Computed values

Compound, Space group, System, Theory, Remark, Result
NiCu4, C2/m, +0.5% biaxial strain in the (100) plane, DFT (LDA), -, longest Ni–neighbour distance in the first coordination sphere 2.494 Å; strain component in the direction normal to (100) -0.497 %
Fe4Ni, Fmmm, -1.5% biaxial strain in the (001) plane, DFT (LDA), -, longest Ni–neighbour distance in the first coordination sphere 2.381 Å; strain component in the direction normal to (001) 1.213 %
PdNiGeSi, Pmn21, -3% biaxial strain in the (001) plane, DFT-PBEsol, -, longest Ni–neighbour distance in the first coordination sphere 2.850 Å; strain component in the direction normal to (001) 3.547 %
PdNiLi4As4, "C2/m, monoclinic", +0.5% equibiaxial strain in (001), DFT-PBEsol, -, longest Ni–neighbour distance in the first coordination sphere 2.756 Å; strain component in the direction normal to (001) -0.209 %
Fe2Co2Ni, C2/m, at 2.5 GPa, DFT-PBE, -, longest Ni–neighbour distance in the first coordination sphere 2.501 Å; (V − V_0)/V_0 -1.273 %
orthorhombic Ni2Ge, -, +0.5% equibiaxial strain in (100), DFT-PBE, -, longest Ni–neighbour distance in the first coordination sphere 2.804 Å; strain component in the direction normal to (100) -0.651 %
Cu4Ni3, "C2/m, monoclinic", "ε_[010] = +0.5%, uniaxial", DFT-PBEsol, -, longest Ni–neighbour distance in the first coordination sphere 2.508 Å; average lateral strain -0.165 %
Ni2Co2Fe3, "Cm, monoclinic", +4.5% equibiaxial strain in (010), DFT-PBEsol, -, longest Ni–neighbour distance in the first coordination sphere 2.895 Å; strain component in the direction normal to (010) -3.466 %
In3Ag3Ni4, "P2/m, monoclinic", +1.5% equibiaxial strain in (100), DFT-PBE, -, longest Ni–neighbour distance in the first coordination sphere 2.994 Å; strain component in the direction normal to (100) -1.018 %
HfTi2Ni3Sn3, Imm2, +0.8% uniaxial strain along [001], DFT-PBE, -, longest Ni–neighbour distance in the first coordination sphere 2.663 Å; average lateral strain -0.197 %
NiCo3Fe4, "Pmm2, orthorhombic", -2% equibiaxial strain in (010), DFT-PBEsol, doubtful, longest Ni–neighbour distance in the first coordination sphere 2.462 Å; strain component in the direction normal to (010) -2.991 %
BiGaNi2, "Pmn2_1, orthorhombic", -, DFT-PBE, -, longest Ni–neighbour distance in the first coordination sphere 3.026 Å